Simulation summary

Task: estimate the DFT (r2SCAN) result for Rh3Tl2Pb (space group P-6m2).
Answer: ΔHf -0.07 eV/atom